compound  system  method  remark  result
SiH(a) → H(a) + Si(a) dissociation step on the Cu(111) facet  -  harmonic transition-state theory on r2SCAN+rVV10//rev-vdW-DF2  the same calculation in rev-vdW-DF2 missed its lab check on barriers  log10 of the forward rate constant in s⁻¹ (200 °C) 8.5; log10 of the forward rate constant in s⁻¹ (300 °C) 9.3; log10 of the forward rate constant in s⁻¹ (400 °C) 9.9; log10 of the backward rate constant in s⁻¹ (300 °C, per site at unit coverages) 11.0
Mo(NO)(a) → Mo(a) + NO(a) on the (110) face of molybdenum  -  harmonic transition-state theory on RPBE//rev-vdW-DF2  a ligand is bound by another atom than usual  log10 of the forward rate constant in s⁻¹ (200 °C) 7.7; log10 of the forward rate constant in s⁻¹ (300 °C) 8.6; log10 of the forward rate constant in s⁻¹ (400 °C) 9.3
acac* → CH3C(O)CHC(CH2)O* + H* on the Rh(111) surface  acac: acetylacetonate  harmonic transition-state theory on RPBE//rev-vdW-DF2  -  log10 of the forward rate constant in s⁻¹ (200 °C) 10.1; log10 of the forward rate constant in s⁻¹ (300 °C) 10.7; log10 of the forward rate constant in s⁻¹ (400 °C) 11.2; log10 of the backward rate constant in s⁻¹ (300 °C, per site at unit coverages) 7.2
surface reaction cyclo[C(CC)CCC(CH3)(O)CHCH](a) → CH3C(O)CHCHC(CC)CC(a) on the Ru(10-11) facet  -  harmonic transition-state theory on RPBE//rev-vdW-DF2  -  log10 of the forward rate constant in s⁻¹ (200 °C) 3.7; log10 of the forward rate constant in s⁻¹ (300 °C) 5.4; log10 of the forward rate constant in s⁻¹ (400 °C) 6.6; log10 of the backward rate constant in s⁻¹ (300 °C) 1.8
decomposition of adsorbed Ru(CH2C(CH)CH2) to an adsorbed Ru atom and adsorbed CH2C(CH)CH2 on the Al-terminated (100) surface of RuAl  -  harmonic transition-state theory on rev-vdW-DF2  this method missed its lab check on barriers  log10 of the forward rate constant in s⁻¹ (200 °C) 4.1; log10 of the forward rate constant in s⁻¹ (300 °C) 5.6; log10 of the forward rate constant in s⁻¹ (400 °C) 6.6; log10 of the backward rate constant in s⁻¹ (300 °C, per site at unit coverages) 6.3
the reaction Ti(CH3)F3* + H* → TiF3* + CH4* on Al-terminated Al3Ti(110)  -  harmonic transition-state theory on r2SCAN+rVV10//rev-vdW-DF2  the same calculation in rev-vdW-DF2 missed its lab check on barriers  log10 of the forward rate constant in s⁻¹ (200 °C, per site at unit coverages) 3.6; log10 of the forward rate constant in s⁻¹ (300 °C, per site at unit coverages) 5.4; log10 of the forward rate constant in s⁻¹ (400 °C, per site at unit coverages) 6.6
loss of one H atom from adsorbed CHCHCHCHCHC to the Co(0001) surface, leaving CHCHCCHCHC* and H*  -  harmonic transition-state theory on rev-vdW-DF2  this method missed its lab check on barriers  log10 of the forward rate constant in s⁻¹ (200 °C) 7.4; log10 of the forward rate constant in s⁻¹ (300 °C) 8.5; log10 of the forward rate constant in s⁻¹ (400 °C) 9.3; log10 of the backward rate constant in s⁻¹ (300 °C, per site at unit coverages) 7.6
the reaction CH3CC* → CH2CC* + H* on Si-terminated tetragonal MoSi2(112)  -  harmonic transition-state theory on RPBE//rev-vdW-DF2  the surface itself rearranges  log10 of the forward rate constant in s⁻¹ (200 °C) -5.4; log10 of the forward rate constant in s⁻¹ (300 °C) -2.2; log10 of the forward rate constant in s⁻¹ (400 °C) 0.1; log10 of the backward rate constant in s⁻¹ (300 °C, per site at unit coverages) 0.3
*AlF2 → *AlF + *F on the Al/Co-terminated CoAl(110) facet  -  harmonic transition-state theory on r2SCAN+rVV10//rev-vdW-DF2  the same calculation in rev-vdW-DF2 missed its lab check on barriers; the slab's lower magnetic state isn't used  log10 of the forward rate constant in s⁻¹ (200 °C) 6.6; log10 of the forward rate constant in s⁻¹ (300 °C) 7.7; log10 of the forward rate constant in s⁻¹ (400 °C) 8.5; log10 of the backward rate constant in s⁻¹ (300 °C, per site at unit coverages) 11.2
the reaction TiCpCl3* + H* → TiCpCl2* + HCl* on Si-terminated C54-TiSi2(111)  -  harmonic transition-state theory on rev-vdW-DF2  this method missed its lab check on barriers; only an estimate, as no saddle converged  log10 of the forward rate constant in s⁻¹ (200 °C, per site at unit coverages) 2.4; log10 of the forward rate constant in s⁻¹ (300 °C, per site at unit coverages) 4.1; log10 of the forward rate constant in s⁻¹ (400 °C, per site at unit coverages) 5.3; log10 of the backward rate constant in s⁻¹ (300 °C, per site at unit coverages) 9.6
reaction Al(C2H5)(Cp)* → Al(C2H5)* + (Cp)* on Al/Ni-terminated NiAl(110)  -  harmonic transition-state theory on optB88-vdW//rev-vdW-DF2  the same calculation in rev-vdW-DF2 missed its lab check on barriers; no saddle was found on the path  log10 of the forward rate constant in s⁻¹ (200 °C) 9.3; log10 of the forward rate constant in s⁻¹ (300 °C) 9.9; log10 of the forward rate constant in s⁻¹ (400 °C) 10.4; log10 of the backward rate constant in s⁻¹ (300 °C, per site at unit coverages) 11.5
the reaction SiBrCl2* → SiCl2* + Br* on Si-terminated NbSi2(10-12)  -  harmonic transition-state theory on optB88-vdW//rev-vdW-DF2  the same calculation in rev-vdW-DF2 missed its lab check on barriers  log10 of the forward rate constant in s⁻¹ (200 °C) 11.0; log10 of the forward rate constant in s⁻¹ (300 °C) 11.3; log10 of the forward rate constant in s⁻¹ (400 °C) 11.5; log10 of the backward rate constant in s⁻¹ (300 °C, per site at unit coverages) 7.7
fragmentation of adsorbed CH3NH into CH3 and NH adspecies on Al-terminated Al3Ta(110)  -  harmonic transition-state theory on rev-vdW-DF2  this method missed its lab check on barriers; the program warned about an electronic state  log10 of the forward rate constant in s⁻¹ (200 °C) -6.4; log10 of the forward rate constant in s⁻¹ (300 °C) -2.7; log10 of the forward rate constant in s⁻¹ (400 °C) -0.1; log10 of the backward rate constant in s⁻¹ (300 °C, per site at unit coverages) -7.0
reaction Ir(acac)(CO)2* + O* → Ir(CO)2* + CH3C(O)2CHC(CH3)O* on Ir(111)  acac: acetylacetonate  harmonic transition-state theory on r2SCAN+rVV10//rev-vdW-DF2  the same calculation in rev-vdW-DF2 missed its lab check on barriers; the path may rise further; only an estimate, as no saddle converged  log10 of the forward rate constant in s⁻¹ (200 °C, per site at unit coverages) -8.7; log10 of the forward rate constant in s⁻¹ (300 °C, per site at unit coverages) -4.8; log10 of the forward rate constant in s⁻¹ (400 °C, per site at unit coverages) -2.1; log10 of the backward rate constant in s⁻¹ (300 °C, per site at unit coverages) 0.1
the reaction CH3C(CH2)NH2* → CH3C(CH)NH2* + H* on Si-terminated CoSi2(111)  -  harmonic transition-state theory on RPBE//rev-vdW-DF2  -  log10 of the forward rate constant in s⁻¹ (200 °C) 7.1; log10 of the forward rate constant in s⁻¹ (300 °C) 8.1; log10 of the forward rate constant in s⁻¹ (400 °C) 8.9; log10 of the backward rate constant in s⁻¹ (300 °C, per site at unit coverages) 7.6; log10 of the reaction probability per collision from the gas (300 °C) -6.4
reaction Mo(N(CH3)2)2N* + H* → Mo(N(CH3)2)N* + HN(CH3)2* on Mo/N-terminated β-Mo2N(001)  -  harmonic transition-state theory on optB88-vdW//rev-vdW-DF2  the same calculation in rev-vdW-DF2 missed its lab check on barriers; the saddle is only one stage's, and another may be higher; DFT didn't follow the whole path  log10 of the forward rate constant in s⁻¹ (200 °C, per site at unit coverages) -3.6; log10 of the forward rate constant in s⁻¹ (300 °C, per site at unit coverages) -0.7; log10 of the forward rate constant in s⁻¹ (400 °C, per site at unit coverages) 1.4; log10 of the backward rate constant in s⁻¹ (300 °C, per site at unit coverages) 6.3
the reaction SiHCl* → SiCl* + H* on Si-terminated Mo5Si3(110)  -  harmonic transition-state theory on optB88-vdW//rev-vdW-DF2  the same calculation in rev-vdW-DF2 missed its lab check on barriers  log10 of the forward rate constant in s⁻¹ (200 °C) 6.1; log10 of the forward rate constant in s⁻¹ (300 °C) 7.2; log10 of the forward rate constant in s⁻¹ (400 °C) 8.0; log10 of the backward rate constant in s⁻¹ (300 °C, per site at unit coverages) 5.7
reaction Al(C2H5)3Cl* + Cu* → Al(C2H5)2Cl* + Cu(C2H5)* on Al-terminated θ-CuAl2(001)  -  harmonic transition-state theory on RPBE//rev-vdW-DF2  the surface itself rearranges; the path may rise further; only an estimate, as no saddle converged  log10 of the forward rate constant in s⁻¹ (200 °C, per site at unit coverages) 8.3; log10 of the forward rate constant in s⁻¹ (300 °C, per site at unit coverages) 9.1; log10 of the forward rate constant in s⁻¹ (400 °C, per site at unit coverages) 9.6
CH2CHC(ads) → CHCHC(ads) + H(ads) on TiSi(210) (Si termination, b < c < a setting)  -  harmonic transition-state theory on rev-vdW-DF2  this method missed its lab check on barriers  log10 of the forward rate constant in s⁻¹ (200 °C) 5.1; log10 of the forward rate constant in s⁻¹ (300 °C) 6.3; log10 of the forward rate constant in s⁻¹ (400 °C) 7.3; log10 of the backward rate constant in s⁻¹ (300 °C, per site at unit coverages) 6.4
SiH3Cl* ⟶ SiH3* + Cl* dissociation on the mixed Ru/Si-terminated (110) facet of RuSi (CsCl type)  -  harmonic transition-state theory on optB88-vdW//rev-vdW-DF2  the same calculation in rev-vdW-DF2 missed its lab check on barriers; the saddle has no imaginary mode on a rigid slab; it probably has a faster way to split  log10 of the forward rate constant in s⁻¹ (200 °C) 4.3; log10 of the forward rate constant in s⁻¹ (300 °C) 5.8; log10 of the forward rate constant in s⁻¹ (400 °C) 6.9; log10 of the backward rate constant in s⁻¹ (300 °C, per site at unit coverages) 8.1; log10 of the reaction probability per collision from the gas (300 °C) 0.0
*CH3C(CH2)N → *CH2C(CH2)N + *H on the Ni/Si-terminated NiSi(111) facet  -  harmonic transition-state theory on optB88-vdW//rev-vdW-DF2  the same calculation in rev-vdW-DF2 missed its lab check on barriers  log10 of the forward rate constant in s⁻¹ (200 °C) 2.0; log10 of the forward rate constant in s⁻¹ (300 °C) 3.8; log10 of the forward rate constant in s⁻¹ (400 °C) 5.1
reaction of adsorbed TiI4 with adsorbed AlI2 to give adsorbed AlI3 and adsorbed TiI3 on Al-terminated γ-TiAl(110)  -  harmonic transition-state theory on optB88-vdW//rev-vdW-DF2  the same calculation in rev-vdW-DF2 missed its lab check on barriers; an adsorbed state has a lower form, perhaps behind a barrier; the path may rise further; a lower minimum lies just before the saddle; only an estimate, as no saddle converged; a reactant or product has no intact minimum; further bonds break past the saddle  log10 of the forward rate constant in s⁻¹ (200 °C, per site at unit coverages) 12.4; log10 of the forward rate constant in s⁻¹ (300 °C, per site at unit coverages) 12.4; log10 of the forward rate constant in s⁻¹ (400 °C, per site at unit coverages) 12.4
splitting of SiH2SiH2* into 2 SiH2* on the IrSi(011) slab terminated by Si atoms (axes ordered b < a < c)  -  harmonic transition-state theory on optB88-vdW//rev-vdW-DF2  the same calculation in rev-vdW-DF2 missed its lab check on barriers; an adsorbate has partly split; a pose with a barely broken bond is lower  log10 of the forward rate constant in s⁻¹ (200 °C) 7.0; log10 of the forward rate constant in s⁻¹ (300 °C) 8.0; log10 of the forward rate constant in s⁻¹ (400 °C) 8.7